crystal; space group; functional; result
rhombohedral K₂Zr(NH₂)₆; No. 167; HSE06; "calculated Eg^dir 4.63 eV; calculated band gap in the presence of spin-orbit coupling 4.63 eV"
triclinic C₉H₁₅N₅O₃; No. 2; r2SCAN+rVV10; "single-crystal elastic constant C44 9.2 GPa; single-crystal elastic constant C55 9.4 GPa; single-crystal elastic constant C66 9.6 GPa; single-crystal elastic constant C14 0.8 GPa; single-crystal elastic constant C15 -1.1 GPa; single-crystal elastic constant C16 -0.5 GPa"